DFT results

Within r2SCAN, Ag<sub>2</sub>Cu<sub>9</sub>La [R-3m] (remark: metallic, and in good metals electrons carry most of the heat) is found to have a K/G of 2.71, a v<sub>l</sub> of 4.47 km/s, a shear wave velocity of 2.22 km/s, an average sound velocity of 2.49 km/s, a Debye temperature (Θ<sub>D</sub>) of 305 K and an amorphous limit of the lattice thermal conductivity of 0.84 W/m-K.
Al<sub>3</sub>IrPd<sub>2</sub>Sc<sub>3</sub> [P-62m] was studied in r2SCAN (remark: metallic, and in good metals electrons carry most of the heat), where its K/G equals 4.24, its v<sub>l</sub> equals 4.97 km/s, its shear wave velocity equals 2.10 km/s, its average sound velocity equals 2.38 km/s, its Debye temperature (Θ<sub>D</sub>) equals 273 K and its amorphous limit of the lattice thermal conductivity equals 0.76 W/m-K.